orthorhombic MgCd2Se3 (Cmc2_1, no. 36) | PBEsol | lowest optical phonon at the zone centre (negative if imaginary): 31.29 cm⁻¹
orthorhombic ZrSiO4 (Cmmm, no. 65), on the lattice of TiSiO4 | PET-MAD-S 1.6 (machine-learned potential) | lowest optical phonon at the zone centre (negative if imaginary): -120.0 cm⁻¹
delafossite CuRhO2 (R-3m), +3.6% biaxial strain in the (0001) plane | PET-OMAD-S (machine-learned potential) | lowest optical phonon at the zone centre (negative if imaginary): 124.0 cm⁻¹
tetragonal W4Ag (I4/m, no. 87) | PET-OMAD-S (machine-learned potential) | lowest optical phonon at the zone centre (negative if imaginary): 129.5 cm⁻¹
1T-HfSe2 (P-3m1) | PET-MAD-S 1.6+D3(BJ) (machine-learned potential) | lowest optical phonon at the zone centre (negative if imaginary): 112.8 cm⁻¹
CdF2, 2D sheet, +0.8% uniaxial strain along a shortest lattice vector | RPBE | lowest optical phonon at the zone centre (negative if imaginary): 238.8 cm⁻¹
orthorhombic Sr2TiHfO6 (Amm2, no. 38) | MACE-MPA-0 (machine-learned potential) | lowest optical phonon at the zone centre (negative if imaginary): 69.55 cm⁻¹
hexagonal TiSiC2 (P6_3mc, no. 186) | PBEsol | lowest optical phonon at the zone centre (negative if imaginary): 103.0 cm⁻¹